First-principles data

sublimation Zn2(C6H19N4Si)2(hmds)2(s) → Zn2(C6H19N4Si)2(hmds)2(g) (C6H19N4Si has SMILES CN(C)[Si]([NH-])(N(C)C)N(C)C), molecular crystal in the P21/c structure, primitive cell of 2 formula units
functional: r2SCAN-D4//rev-vdW-DF2
remark: the same calculation in rev-vdW-DF2 missed its lab check on differences between like compounds
electronic energy change on sublimation (no vibrational terms): 172.0 kJ/mol
heat of sublimation at 298 K (approximated as static energy − 2RT): 167.0 kJ/mol
D4 dispersion contribution to the static sublimation energy: 129.6 kJ/mol

sublimation Zn2(C17H32N3)2(Et)2(s) → Zn2(C17H32N3)2(Et)2(g) (C17H32N3 has SMILES CCN(CC)C(=NC1CCCCC1)[N-]C1CCCCC1), molecular crystal, space group P-1
functional: rev-vdW-DF2
remark: this method missed its lab check on differences between like compounds; this functional's sublimation energies depend on the pseudopotentials
electronic energy change on sublimation (no vibrational terms): 200.8 kJ/mol
heat of sublimation at 298 K: 198.3 kJ/mol
energy cost of breaking up the lattice into free molecules without geometry relaxation: 213.6 kJ/mol
energy change upon gas-phase geometry optimization of a molecule extracted from the crystal: -12.8 kJ/mol

solid Co(hfac)2(H2O)2, molecular crystal in the C2/c structure, primitive cell of 2 formula units
functional: r2SCAN+rVV10//rev-vdW-DF2
remark: the same calculation in rev-vdW-DF2 missed its lab check on differences between like compounds; the crystal has an imaginary mode
electronic energy change on sublimation (no vibrational terms): 203.1 kJ/mol
heat of sublimation at 298 K: 196.9 kJ/mol

solid Cr(C13H16)(CO)3 (C13H16 has SMILES C1=CC(Cc2ccccc2)CCC1), molecular crystal, space group P21/c, 4 formula units per primitive cell
functional: rev-vdW-DF2
remark: this method missed its lab check on differences between like compounds; this functional's sublimation energies depend on the pseudopotentials
electronic energy change on sublimation (no vibrational terms): 135.4 kJ/mol
heat of sublimation at 298 K (approximated as static energy − 2RT): 130.5 kJ/mol
energy cost of breaking up the lattice into free molecules without geometry relaxation: 138.5 kJ/mol
energy change upon gas-phase geometry optimization of a molecule extracted from the crystal: -3.0 kJ/mol

solid Hf(C5H15N2Si)3Cl (C5H15N2Si has SMILES CN(C)[N-][Si](C)(C)C), molecular crystal, space group P21/c, 4 formula units per primitive cell, hypothetical packing copied from the Zr analogue
functional: r2SCAN-D4//rev-vdW-DF2
remark: the same calculation in rev-vdW-DF2 missed its lab check on differences between like compounds
electronic energy change on sublimation (no vibrational terms): 120.8 kJ/mol
heat of sublimation at 298 K (approximated as static energy − 2RT): 115.8 kJ/mol
D4 dispersion contribution to the static sublimation energy: 80.3 kJ/mol

the sublimation Al2(hmds)2(Me)2(NH2)2(s) → Al2(hmds)2(Me)2(NH2)2(g), molecular crystal, space group P21/c, 2 formula units per primitive cell, hypothetical packing copied from the Ga analogue
functional: r2SCAN+rVV10//rev-vdW-DF2
remark: the same calculation in rev-vdW-DF2 missed its lab check on differences between like compounds
electronic energy change on sublimation (no vibrational terms): 156.9 kJ/mol
heat of sublimation at 298 K: 152.5 kJ/mol

solid Cr(C12H20N)2 (C12H20N has SMILES CC(C)(C)c1ccc(C(C)(C)C)[n-]1), molecular crystal in the P-421c structure, primitive cell of 4 formula units
functional: r2SCAN+rVV10//rev-vdW-DF2
remark: the same calculation in rev-vdW-DF2 missed its lab check on differences between like compounds
electronic energy change on sublimation (no vibrational terms): 136.5 kJ/mol
heat of sublimation at 298 K (approximated as static energy − 2RT): 131.6 kJ/mol

solid Sc(C12H22NO2)3 (C12H22NO2 has SMILES CCC(C=C([O-])C(C)(C)C)=NCCOC), molecular crystal, space group P21/c, 4 formula units per primitive cell, hypothetical packing copied from the Er analogue
functional: r2SCAN+rVV10//rev-vdW-DF2
remark: the same calculation in rev-vdW-DF2 missed its lab check on differences between like compounds
electronic energy change on sublimation (no vibrational terms): 198.4 kJ/mol
heat of sublimation at 298 K (approximated as static energy − 2RT): 193.4 kJ/mol